Simulation summary

CdBeBr<sub>4</sub> in #112 by HSE06 => theoretical bandgap 4.35 eV
orthorhombic perovskite CaCoO<sub>3</sub> by HSE06 => maximum hole effective mass over all directions 13 m0, m<sub>h</sub>* (DOS) 2.5 m0, valence-band effective DOS at room temperature 9.7e+19 cm^-3
V<sub>6</sub>BC<sub>3</sub> in #11 by r2SCAN => EFG tensor eigenvalue V<sub>zz</sub> for B 0.21 ×10²¹ V/m², asymmetry parameter η of the B EFG tensor 0.19, unsigned quadrupole coupling constant (QCC) of B 0.208 MHz, position of the highest-frequency peak in the boron NQR spectrum 0.104 MHz
W<sub>2</sub>Ir<sub>9</sub>Pd in #123 by r2SCAN => ε<sub>2</sub>^inter(0.5 eV) 104, ε<sub>2</sub>^inter(0.75 eV) 60, ε<sub>2</sub>^inter(1 eV) 63, ε<sub>2</sub>^inter(1.25 eV) 57, ε<sub>2</sub>^inter(1.5 eV) 58, ε<sub>2</sub>^inter(2 eV) 49
SrTeSe<sub>3</sub> in #62 by r2SCAN+rVV10 => shortest Te–Se bond length 2.61 angstrom, shortest Sr–Se bond length 3.20 angstrom
Cu<sub>2</sub>Cr<sub>3</sub>SnS<sub>8</sub> in #166 by r2SCAN => density of states at the Fermi level 0.38 per eV per atom
CoAl<sub>6</sub> in #63 by r2SCAN => CIE L* 86, CIELAB a* 0.00, colour coordinate b* 4, C* value in CIELAB color space 4
Pm2Cl3 in C2/m by r2SCAN+rVV10 => ΔH<sub>f</sub> -2.24 eV/atom
YPd4Sn6 in I-42m by r2SCAN => density of states at the Fermi level 0.48 per eV per atom
ordered NaInSe<sub>1.5</sub>S<sub>0.5</sub> in #5 by r2SCAN+rVV10 shifted to the HSE06 gap => refractive index at 589 nm in a direction 16° from the a axis 2.33, refractive index n along [010] at λ = 589 nm 2.39, refractive index n for 589 nm light polarised at 17° to the c axis 2.40
Y6MnGa2 in P-62m by r2SCAN => plasma energy ħω_p 2.48 eV, rms Fermi velocity ⟨v_F²⟩^(1/2) 3.09 ×10⁵ m/s, ρ·λ 27.2 ×10⁻¹⁶ Ω m², minimum plasma frequency 1.17 eV, largest intraband plasma frequency 3.97 eV, ρλ along the most favorable axis 11.4 ×10⁻¹⁶ Ω m²
Rb<sub>6</sub>OCl<sub>4</sub> in #167 by r2SCAN+rVV10 => stiffness coefficient c<sub>11</sub> 26.6 GPa, stiffness coefficient c<sub>12</sub> 10.4 GPa, stiffness coefficient c<sub>13</sub> 10.8 GPa, stiffness coefficient c<sub>33</sub> 36.9 GPa, stiffness coefficient c<sub>44</sub> 11.8 GPa, stiffness coefficient c<sub>14</sub> -0.6 GPa